When aqueous Hf-O scission with OH⁻ as the etching species (HfF₃-OHf(OH)₃ cluster for HfO₂) (3 further explicit waters, etchant at 1 mol/L, hydrolysis) is calculated with ωB97M-V/SMD//B3LYP-D4 (remark: this method missed its lab check; includes the metal's uptake of water; the metal may hold too few waters; forms with a further bridge, which can be much lower, were left out), the electronic energy of the reactant complex relative to the separated reactants is -277.8 kJ/mol, the electronic energy of the transition state relative to the separated reactants (Hf-O breaks) is -210.3 kJ/mol and the electronic energy of the product complex relative to the separated reactants is -224.3 kJ/mol. When the aqueous cleavage of the Si-Si bond of Si(OSiH3)(SiH3)2-SiH3 (a cluster model of silicon under its native oxide) by HF2⁻ (3 further explicit waters, etchant at 1 mol/L, associative path) is calculated with ωB97M-V/SMD//B3LYP-D4 (remark: this method missed its lab check), the electronic energy of the reactant complex relative to the separated reactants is -26.9 kJ/mol, the electronic energy of the first transition state relative to the separated reactants (Si-F forms and 2 H transfers) is -8.9 kJ/mol, the electronic energy of the first intermediate relative to the separated reactants (adduct) is -28.8 kJ/mol, the electronic energy of the second transition state relative to the separated reactants (Si-Si breaks) is 10.1 kJ/mol, the electronic energy of the second intermediate relative to the separated reactants (with the bond broken and a new group on the center) is 14.4 kJ/mol and the electronic energy of the third transition state relative to the separated reactants (2 H transfers) is 26.8 kJ/mol. When the aqueous cleavage of the In-O bond of In(OH)2(H2O)-OGa(OH)2(H2O) (a cluster model of an oxide of In, Ga, Zn or Sn, such as IGZO or ITO) by H2O2 (keeping its O-O bond) (3 further explicit waters, etchant at 1 mol/L, a path on which the metal first binds the new group) is calculated with ωB97M-V/SMD//B3LYP-D4 (remark: this method missed its lab check; includes the metal's uptake of water; the metal may hold too few waters; forms with a further bridge, which can be much lower, were left out), the electronic energy of the reactant complex relative to the separated reactants is -118.2 kJ/mol. We ran ωB97M-V/SMD//B3LYP-D4 on hydrolysis of the Si–N bond in the silicon nitride cluster model SiF₃-NHSi(OH)₃ by water in aqueous solution (3 further explicit waters, in pure water, associative path) (remark: this method missed its lab check) and found that its electronic energy of the reactant complex relative to the separated reactants is -44.5 kJ/mol, its electronic energy of the first transition state relative to the separated reactants (Si-O forms) is -33.8 kJ/mol, its electronic energy of the first intermediate relative to the separated reactants (adduct) is -48.5 kJ/mol, its electronic energy of the second transition state relative to the separated reactants (H transfer) is -42.9 kJ/mol, its electronic energy of the second intermediate relative to the separated reactants (adduct) is -58.9 kJ/mol and its electronic energy of the third transition state relative to the separated reactants (H transfer) is -40.4 kJ/mol.